HSE06 on r2SCAN+rVV10 geometries gives polar orthorhombic (Pca21) Hf0.5Zr0.5O2 with uncompensated vacancies on 1.56% of the O sites ((001) film at 0% biaxial strain, one quasi-random Hf16Zr16O63 cell, uniform polarization reversal with oxygen crossing the cation planes, through Pbcm) (remark: not checked against measurements) a switching barrier of 174.7 meV per formula unit.